{"formula": "amorphous In-Zn oxide (In:Zn = 5:1)", "case": "In atom (bonded to 6 O; 3.91 Å from the defect) at an O vacancy (charge 0; the missing O was bonded to 3 In; nearest metals In at 1.8 Å, In at 1.9 Å, In at 2.4 Å, Zn at 3.0 Å and In at 3.8 Å)", "xc": "r2SCAN", "remark": "such values missed their lab check, which had only other elements; a learned potential made the glass", "quadrupole coupling C_Q of ¹¹⁵In [MHz]": 323, "field-gradient asymmetry η": 0.55}
{"formula": "a-InGaZnO (In:Ga:Zn = 3:1:1)", "case": "In atom (bonded to 5 O; 3.71 Å from the defect) at an O vacancy with one H 3.9 Å away (charge -1; as H on metal; the missing O was bonded to 2 In and 1 Zn; the metals nearest to the vacant site are Ga at 1.1 Å, Zn at 1.8 Å, Zn at 2.0 Å, In at 3.3 Å and Zn at 3.4 Å)", "xc": "LAK on r2SCAN geometries", "remark": "such values missed their lab check, which had only other elements; a learned potential made the glass; it may ionize in a larger cell; metals trap two of the electrons, and in HSE06 such forms are almost never as stable as charge +1", "quadrupole coupling C_Q of ¹¹⁵In [MHz]": -335}
{"formula": "a-InGaZnO (In:Ga:Zn = 4:1:1)", "case": "In atom (bonded to 5 O; to 6 O without the defect; 2.57 Å from the defect) at an O vacancy holding two H (charge +2; as one H on metal and a hydroxyl; the missing O was bonded to 4 In; nearest metals In at 2.1 Å, In at 2.3 Å, In at 2.5 Å, In at 2.6 Å and Ga at 3.3 Å)", "xc": "r2SCAN", "remark": "such values missed their lab check, which had only other elements; a learned potential made the glass", "quadrupole coupling C_Q of ¹¹⁵In [MHz]": -286, "field-gradient asymmetry η": 0.26}
{"formula": "amorphous In-Ga-Zn oxide (In:Ga:Zn = 2:3:1)", "case": "In atom (bonded to 6 O at 2.09 to 2.49 Å), defect-free, quenched sample 7", "xc": "HSE06 on r2SCAN geometries", "remark": "such values missed their lab check, which had only other elements; a learned potential made the glass", "quadrupole coupling C_Q of ¹¹⁵In [MHz]": 254}